DFT results

nickel monosilicide [Pnma, orthorhombic], Br trapped at a vacancy of Ni, 5 Ni and 3 Si neighbouring Br, after migration of one Si from its own sublattice to that of Ni, energy to create the vacancy included, Br supplied by HBr liberating H2, Ni removed to a pure Ni reservoir by r2SCAN (remark: not checked against measurements) => solution energy (without zero-point energy) 6.09 eV, solution energy (with zero-point energy) 6.10 eV
dimolybdenum carbide [Pbcn, orthorhombic], Fe_C center by PBEsol on r²SCAN geometries (remark: not checked against measurements) => solution energy (against bulk Fe and diamond) 4.01 eV
interstitial In in amorphous Cu50Ta50, relaxed from the largest voids, site-averaged by r2SCAN (remark: not checked against measurements; a learned potential made the glass) => solution energy (against bulk In) 0.83 eV, solution energy at the easiest hop's saddle (against bulk In) 1.94 eV
tantalum diboride [P6/mmm, hexagonal], O trapped at a vacancy of Ta, O uptake from H2O with H2 evolution, at a site bordered by 2 B, counting the cost of creating the vacancy by moving one Ta to its elemental phase by RPBE on rescaled r²SCAN geometries (remark: not checked against measurements; the real crystal is probably full of vacancies, unlike this ideal one) => solution energy (without zero-point energy) 3.37 eV, solution energy (with zero-point energy from r2SCAN) 3.19 eV
titanium monocarbide [Fm-3m, cubic], Na_Ti center, element-rich limits at μ_i = μ_i(pure element) or where a vacancy formation energy reaches zero, other compounds neglected by r2SCAN (remark: not checked against measurements) => solution energy (Ti-rich, Na from bulk Na) 6.56 eV, solution energy (C-rich, Na from bulk Na) 5.76 eV
tungsten carbide [P-6m2, hexagonal], Sb_C center by optB86b-vdW on r²SCAN geometries (remark: not checked against measurements) => solution energy (against bulk Sb and diamond) 8.68 eV
NbB2 [P6/mmm], interstitial Ta by r2SCAN (remark: not checked against measurements; the ideal crystal is unstable in this method) => solution energy (against bulk Ta) 11.23 eV
interstitial Sn in amorphous Zr41Si11N48, relaxed from the largest voids, site-averaged by PBEsol on r²SCAN geometries (remark: not checked against measurements; a learned potential made the glass) => solution energy (against bulk Sn) 0.97 eV
interstitial Na in amorphous Ni60Nb40, relaxed from the largest voids, site-averaged by RPBE on r²SCAN geometries (remark: not checked against measurements; a learned potential made the glass) => solution energy (against bulk Na) 2.57 eV, solution energy at the easiest hop's saddle (against bulk Na) 4.52 eV
amorphous Na2Si2O5 network, one H2 molecule, most stable site in a single supercell, center 2.32 Å from the nearest unperturbed host atom, shortest guest–host distance d(H–O) = 2.33 Å by PBE0-D3(BJ) on r²SCAN+rVV10 geometries (remark: not checked against measurements; a learned potential made the glass) => solution energy (from the free gas, negative if bound) -0.18 eV
divanadium nitride [P-31m, trigonal], Bi_N center, most stable of the symmetry-inequivalent sites, chemical-potential limits from the pure elements or the onset of spontaneous vacancies, other compounds neglected by PBEsol on r²SCAN geometries (remark: not checked against measurements) => solution energy (V-rich, Bi from bulk Bi) 7.64 eV, solution energy (N-rich, Bi from bulk Bi) 11.01 eV
AlTa2C [P63/mmc, hexagonal], N trapped at a vacancy of Al, N with 3 Al and 2 Ta neighbors, incl. Al vacancy formation, μ_N from NH3 with H2 as product, μ_Al from pure Al by RPBE on rescaled r²SCAN geometries (remark: not checked against measurements; a site further from the vacancy may bind it more) => solution energy (without zero-point energy) 2.69 eV, solution energy (with zero-point energy from r2SCAN) 2.30 eV
palladium silicide [P-62m, hexagonal], Ge_Si center, lowest-energy inequivalent site by optB86b-vdW on r²SCAN geometries (remark: not checked against measurements) => solution energy (against bulk Ge and bulk Si) 0.35 eV
rhodium aluminide [Pm-3m, cubic], Au_Rh center by optB86b-vdW on r²SCAN geometries (remark: not checked against measurements) => solution energy (against bulk Au and bulk Rh) 2.31 eV
Ni2Si [Pnma], interstitial Mn by optB86b-vdW on r²SCAN geometries (remark: not checked against measurements; it pushes an atom of Ni off its site) => solution energy (against bulk Mn) 3.41 eV
interstitial Ni in amorphous La2Hf2O7, charge state 0, averaged over the lowest-energy site in each cell by DD-PBE0 on r²SCAN geometries (remark: not checked against measurements; a learned potential made the glass) => solution energy (against a free Ni atom) -1.96 eV
ditungsten nitride [I41/amd, tetragonal], Pd_i center by RPBE on r²SCAN geometries (remark: not checked against measurements; the host's order may not be its lowest; a lower, disordered structure isn't counted) => solution energy (against bulk Pd) 5.06 eV
Al3Ru2 [I4/mmm, tetragonal], Mn_Al center, most stable of the symmetry-inequivalent sites, chemical-potential limits from the pure elements or the onset of spontaneous vacancies, other compounds neglected by PBEsol on r²SCAN geometries (remark: not checked against measurements) => solution energy (Ru-rich, Mn from bulk Mn) 0.19 eV, solution energy (Al-rich, Mn from bulk Mn) 1.30 eV
zirconium mononitride [Fm-3m, cubic], B trapped at a vacancy of Zr, B uptake from B2H6 with H2 evolution, at a site bordered by 3 N, counting the cost of creating the vacancy by moving one Zr to its elemental phase by PBEsol on rescaled r²SCAN geometries (remark: not checked against measurements) => solution energy (without zero-point energy) 4.96 eV, solution energy (with zero-point energy from r2SCAN) 4.66 eV
an extra Ca atom in borosilicate glass with four B to 15 Si, charge +2, Fermi level at mid-gap, mean over cells' lowest sites by r²SCAN+rVV10 on r²SCAN geometries (remark: not checked against measurements; the glass is a bond-switching model) => solution energy (against bulk Ca) -1.86 eV, solution energy (against a free Ca atom) -4.09 eV
AlTi2N [P63/mmc, hexagonal], Ge_N center by RPBE on r²SCAN geometries (remark: not checked against measurements) => solution energy (against bulk Ge and N2) 5.63 eV
interstitial La in amorphous HfO2, +3 charge state, Fermi level at the middle of the gap, averaged over supercells using the most stable site in each by r2SCAN (remark: not checked against measurements; a learned potential made the glass) => solution energy (against bulk La) -4.37 eV, solution energy (against a free La atom) -8.30 eV
a-SiOₓ with x = 1.75 and one extra La atom, +2 charge state, Fermi level at the middle of the gap, averaged over supercells using the most stable site in each by HSE06 on r²SCAN geometries (remark: not checked against measurements; the glass is a bond-switching model) => solution energy (against a free La atom) -3.06 eV
trimolybdenum silicide [Pm-3n, cubic], W_Mo center by RPBE on r²SCAN geometries (remark: not checked against measurements) => solution energy (against bulk W and bulk Mo) 0.34 eV
interstitial Ag in amorphous TiO2, +2 charge state, Fermi level at the middle of the gap, averaged over supercells using the most stable site in each by PBEsol on r²SCAN geometries (remark: not checked against measurements; a learned potential made the glass; charge or spin leaves the guest in some cells) => solution energy (against bulk Ag) 0.87 eV, solution energy (against a free Ag atom) -2.21 eV
rhenium [P63/mmc, hexagonal], Ge_Re center by r2SCAN (remark: not checked against measurements) => solution energy (against bulk Ge) 0.56 eV
interstitial Ir in amorphous ZrSiO4, -1 charge state, Fermi level at the middle of the gap, averaged over supercells using the most stable site in each by r²SCAN+rVV10 on r²SCAN geometries (remark: not checked against measurements; a learned potential made the glass) => solution energy (against bulk Ir) 4.37 eV, solution energy (against a free Ir atom) -3.21 eV
interstitial Ir in amorphous Y2Si2O7, charge state 0, averaged over the lowest-energy site in each cell by HSE06 on r²SCAN geometries (remark: not checked against measurements; a learned potential made the glass; the glass settled further in some cells) => solution energy (against a free Ir atom) -2.46 eV
IrO2 [P42/mnm], N trapped at a vacancy of O, N next to 3 Ir and 1 O, including the vacancy's formation, N taken from N2 gas, removed O referred to the pure element by r²SCAN+rVV10 on rescaled r²SCAN geometries (remark: not checked against measurements) => solution energy (without zero-point energy) 1.93 eV, solution energy (with zero-point energy from r2SCAN) 1.98 eV
tungsten disilicide [I4/mmm, tetragonal], Rh_W center, element-rich limits at μ_i = μ_i(pure element) or where a vacancy formation energy reaches zero, other compounds neglected by PBEsol on r²SCAN geometries (remark: not checked against measurements; may not be converged with the cell's size) => solution energy (W-rich, Rh from bulk Rh) 0.83 eV, solution energy (Si-rich, Rh from bulk Rh) -0.51 eV
titanium monosilicide [Pnma, orthorhombic], Mo_i center by RPBE on r²SCAN geometries (remark: not checked against measurements; it pushes an atom of Si off its site) => solution energy (against bulk Mo) 5.03 eV
interstitial Zn in amorphous WSi2, relaxed from the largest voids, site-averaged by RPBE on r²SCAN geometries (remark: not checked against measurements; a learned potential made the glass; the glass settled further at some sites) => solution energy (against bulk Zn) 0.28 eV